{"formula": "wurtzite CdSe", "case": "Pt_Cd", "xc": "hybrid DFT (HSE06)", "shortest Pt–Se separation, defect charge +1 [angstrom]": 2.49, "Pt dopant offset from the lattice site at q = +1 [angstrom]": 0.03, "shortest Pt–Se separation, defect charge -1 [angstrom]": 2.45, "Pt dopant offset from the lattice site at q = -1 [angstrom]": 0.44}